ordered Al0.75In0.25P (space group P-43m, No. 215) by GLLB-SC → reciprocal of the direction-averaged inverse hole effective mass 0.391 m₀
SrSeS (space group Cc, No. 9), in the BaSeS lattice by LDA (remark: without LO-TO splitting) → top zone-centre optical mode 313 1/cm